Crystal; System; Method; Remark; Result
SiH2CH3(a) → CH3(a) + SiH2(a), CoSi2(110), Co/Si termination; -; rev-vdW-DF2; not checked against measurements; reaction energy (each species adsorbed separately) 0.32 eV
bare (110) face of tungsten; "reaction Ru(tmm)(CO)3 → C7H5O3Ru* + H* (by C-H scission; Ru(tmm)(CO)3 = tricarbonyl(trimethylenemethane)ruthenium) at a full inhibitor layer of butanal (bound by butanal → C4H7O* + ½ H2; 4.0 per nm²), less one molecule per cell,, 1.48 nm² periodic slab model"; r2SCAN+rVV10; "not checked against measurements; no path to this product was searched; the inhibitors move aside, over an unknown barrier"; reaction energy (from the separated reactants to the adsorbed products) -2.63 eV
bare (0001) face of ruthenium; "reaction [C2H3O2]* + Ru(chd)(CO)3 → [C2H3O2]Ru(chd)(CO)2* + CO (Ru(chd)(CO)3 = tricarbonyl(1,3-cyclohexadiene)ruthenium) at a full inhibitor layer of acetic acid (bound by AcOH → C2H3O2* + ½ H2; 7.6 per nm²), less one molecule per cell,, 1.57 nm² periodic slab model"; r2SCAN+rVV10; not checked against measurements; "reaction energy (from the separated reactants to the adsorbed products) 1.44 eV; reaction energy (from the separated reactants to the separated products) 1.60 eV"
the reaction CH2OH* → CH2* + OH* on Si-terminated tetragonal MoSi2(112); -; optB88-vdW//rev-vdW-DF2; not checked against measurements; reaction energy (each species adsorbed separately) -1.41 eV
the reaction Al(CH3)2ClI* → Al(CH3)ClI* + CH3* on Al-terminated γ-TiAl(110); -; r2SCAN+rVV10//rev-vdW-DF2; "this method puts whole depositions too far uphill; the slab's lower magnetic state isn't used"; reaction energy (each species adsorbed separately) -0.25 eV
the reaction SiHF2* → SiHF* + F* on Co/Si-terminated CoSi(100); -; optB88-vdW//rev-vdW-DF2; not checked against measurements; reaction energy (each species adsorbed separately) 0.58 eV
bare anatase TiO2 (001) slab; "etch step *Ti + *OH + HF(g) → *Ti-F + H2O(g) (HF turning OH into H2O; once the site has reacted with 1 HF), in-plane supercell area: 1.28 nm2"; r2SCAN+rVV10; not checked against measurements; "reaction energy (from the separated reactants to the separated products) 0.36 eV; reaction energy (from the separated reactants to the separated products, at the best site found) -0.26 eV"
reaction MoH2Cp2* → MoHCp2* + H* on Mo(111); -; rev-vdW-DF2; this method puts whole depositions too far uphill; reaction energy (each species adsorbed separately) -1.49 eV